the Ti3CrRu4 (110) surface (space group P4/mmm, No. 123) (d_slab = 8.6 Å) was studied in DFT-r2SCAN, where its work function equals 4.63 eV. The (110) surface of CaTcF6 (space group Fm-3m) (8.8 Å film) was studied in DFT-HSE06, where its work function equals 5.42 eV. Within HSE03, the CoPtZn2 (110) surface (space group Fm-3m, No. 225) (d_slab = 4.2 Å) is found to have a work function of 4.43 eV. Within r2SCAN+SOC, the (110) surface of RhZn (space group Pm-3m) (10.5 Å film) is found to have a work function of 4.87 eV. Within DFT-PBEsol, the Hf4MnRh3 (110) surface (space group P4/mmm, No. 123) (d_slab = 6.8 Å) is found to have a work function of 4.17 eV. Within DFT-HSE06, a (10-10) film of Sc3Pt2Ga3 (about 12 Å thick (on the ordered crystal's own axes)) is found to have a work function of 3.58 eV. A (001)-oriented slab of HfTi2Sb (~8 Å thick, indexed on the ordered crystal's axes) was studied in DFT-HSE06, where its work function equals 4.04 eV. the Ti4MnRh3 (110) surface (space group P4/mmm, No. 123) (d_slab = 10.5 Å) was studied in mBEEF, where its work function equals 4.42 eV.